compound; space group; method; result
SrAl₂HfO₆; #44; GGA-PBE; electron band mass 1.20 m_0
InBN₂; #115; revPBE; theoretical bandgap 0.7 eV